Computed values

transition-state theory on r2SCAN+rVV10 gives the reaction O-H* + AlCl3 → O-AlCl2* + HCl at a full inhibitor layer of (dimethylamino)trimethylsilane (bound by SiMe3(NMe2) + H* → SiC3H9* + C2H7N; 2.8 per nm²) on amorphous SiO₂ with 4.1×10¹⁴ OH/cm² (1.45 nm² cell, gas at 10 Pa) (remark: not checked against measurements; one patch of a glass that a learned potential made; the slab has a lower form; with estimated vibrations) a log10 of the net turnover frequency in s⁻¹ at 150 °C, neglecting competing reactions of -5.5, a log10 of the net turnover frequency in s⁻¹ at 250 °C, neglecting competing reactions of -4.5 and a log10 of the net turnover frequency in s⁻¹ at 350 °C, neglecting competing reactions of -3.8.

HSE06 on r2SCAN geometries gives an O atom (bonded to 1 In and 2 Ga; 2.85 Å from the defect) at an O vacancy holding one H (charge +1; as H on metal; the missing O was bonded to 1 In, 2 Ga and 1 Zn; nearest metals Ga at 1.9 Å, Ga at 2.2 Å, In at 2.3 Å, Zn at 2.5 Å and Ga at 3.0 Å) in InGaZnO₄ in a low-density amorphous state at 4.75 g/cm³ (remark: such values missed their lab check; a learned potential made the glass) a ¹⁷O quadrupolar coupling constant C_Q of 5.41 MHz.